Simulation summary

Within r²SCAN+rVV10, monoclinic RbLaGeSeS3 (P21) is found to have a total magnetic moment per atom of 0.00 μ_B/atom.
orthorhombic TaI2Cl2 (Immm) was studied in r²SCAN+rVV10, where its total magnetic moment per atom equals 0.00 μ_B/atom.
Mg2Zn7Sn2TeO16 (C2221) was studied in r2SCAN meta-GGA, where its total magnetic moment per atom equals 0.00 μ_B/atom.
rhombohedral Ti3GaAlC2 (R3m) was studied in r2SCAN meta-GGA, where its total magnetic moment per atom equals 0.00 μ_B/atom.
Within optB86b-vdW, AsSe2 (C2) is found to have a total magnetic moment per atom of 0.00 μ_B/atom.
Within r²SCAN+D4, monoclinic molybdenum ditelluride is found to have a total magnetic moment per atom of 0.00 μ_B/atom.
AlTi4N3 (P63/mmc) was studied in GGA-PBEsol, where its total magnetic moment per atom equals 0.00 μ_B/atom.
monoclinic IrSiPo (P21/c) was studied in r²SCANh, where its total magnetic moment per atom equals 0.00 μ_B/atom.